DFT results

compound, symmetry, method, shear modulus [GPa], Young's modulus [GPa]
HgZnO2, C2/c, r2SCAN meta-GGA, 18, 49
triclinic SnHgAg2Se2S2, P1, r²SCAN+rVV10, 11, 30